gas-phase dissociative electron attachment e⁻ + Ti(tBu)Cl3 → TiCl3⁻ + tBu | PBE0-D3(BJ)//ωB97X-D3(BJ) (remark: not checked against measurements) | thermochemical threshold at 0 K: -0.17 eV
the gas-phase dissociative ionization e⁻ + Si(NMe2)2(OMe) → Si(NMe2)(OMe)⁺ + NMe2 + 2 e⁻ | PBE0-D3(BJ)//ωB97X-D3(BJ) (remark: not checked against measurements) | thermochemical threshold at 0 K: 9.82 eV
Cl⁻ + MoBr4⁺ ion-pair channel of gas-phase MoClBr4 under electron impact | B2GP-PLYP-D3(BJ)//ωB97X-D3(BJ) (remark: not checked against measurements) | thermochemical threshold at 0 K: 6.64 eV
the gas-phase dissociative electron attachment e⁻ + MoCl5 → MoCl4 + Cl⁻ | ωB97M-V//ωB97X-D3(BJ) (remark: not checked against measurements) | thermochemical threshold at 0 K: -1.91 eV
the gas-phase dissociative ionization e⁻ + Ga(GeH3)Cl2 → Ga(GeH3)Cl + Cl⁺ + 2 e⁻ | ωB97M-V//ωB97X-D3(BJ) (remark: not checked against measurements) | thermochemical threshold at 0 K: 17.21 eV
gas-phase DEA reaction YHCl2 + e⁻ → YHCl + Cl⁻ | B2GP-PLYP-D3(BJ)//ωB97X-D3(BJ) (remark: not checked against measurements) | thermochemical threshold at 0 K: 1.82 eV
gas-phase dissociative ionization e⁻ + WO2(NMe2)2 → WO2(NMe2)⁺ + NMe2 + 2 e⁻ | B2GP-PLYP-D3(BJ)//ωB97X-D3(BJ) (remark: not checked against measurements) | thermochemical threshold at 0 K: 11.86 eV
gas-phase ZnCl2⁺ production via e⁻ + ZnCl2(C2H4) → ZnCl2⁺ + C2H4 + 2e⁻ | PBE0-D3(BJ)//ωB97X-D3(BJ) (remark: not checked against measurements) | thermochemical threshold at 0 K: 11.79 eV
O⁻ + PI2⁺ ion-pair channel of gas-phase POI2 under electron impact | CCSD(T)//ωB97X-D3(BJ) (remark: not checked against measurements) | thermochemical threshold at 0 K: 11.49 eV
dissociation of gas-phase CF2BrCF2Br on electron capture into neutral Br and a loose fragment complex of overall formula CF2BrCF2⁻, parent molecule: 1,2-dibromotetrafluoroethane | ωB97M-V//ωB97X-D3(BJ) (remark: not checked against measurements) | thermochemical threshold at 0 K: -0.01 eV
gas-phase dissociative ionization e⁻ + SnMe3(dmp) → SnMe3 + dmp⁺ (rearranged) + 2 e⁻, dmp: 3-dimethylaminopropyl | ωB97M-V//ωB97X-D3(BJ) (remark: not checked against measurements) | thermochemical threshold at 0 K: 7.89 eV
the gas-phase dissociative ionization e⁻ + RuMeCl2 → RuCl2 + CH3⁺ + 2 e⁻ | ωB97M-V//ωB97X-D3(BJ) (remark: not checked against measurements) | thermochemical threshold at 0 K: 11.58 eV
gas-phase ion-pair formation e⁻ + ZnMe(NHMe) → ZnMe⁻ + NHMe⁺ (rearranged) + e⁻ | B2GP-PLYP-D3(BJ)//ωB97X-D3(BJ) (remark: not checked against measurements) | thermochemical threshold at 0 K: 8.43 eV
dissociative electron capture by gaseous V(SH)4 to form the V(SH)3⁻ anion and neutral SH | r2SCAN-D4//ωB97X-D3(BJ) (remark: not checked against measurements) | thermochemical threshold at 0 K: 0.74 eV
gas-phase ion-pair formation e⁻ + Sn(iPr)(NMe2) → Sn(iPr)⁺ + NMe2⁻ + e⁻ | PBE0-D3(BJ)//ωB97X-D3(BJ) (remark: not checked against measurements) | thermochemical threshold at 0 K: 8.78 eV
Br⁻ + WCl3⁺ ion-pair channel of gas-phase WCl3Br under electron impact | PBE0-D3(BJ)//ωB97X-D3(BJ) (remark: not checked against measurements; a ground state's spin is unsure) | thermochemical threshold at 0 K: 8.21 eV